Simulation summary

Within PET-MAD-S 1.6 (machine-learned potential), Sr3YZn4 (space group P4/mmm) is found to have an elastic constant C44 of 25.29 GPa, a Poisson's ratio (Hill average) of 0.226, a longitudinal speed of sound in a polycrystal of 3.677 km/s, a transverse speed of sound in a polycrystal of 2.187 km/s and an elastic Debye temperature of 239.7 K.
monoclinic GaKSe₂ (space group C2/c, No. 15) was studied in PET-OMat-S (machine-learned potential), where its energy of formation equals -0.9 eV per atom.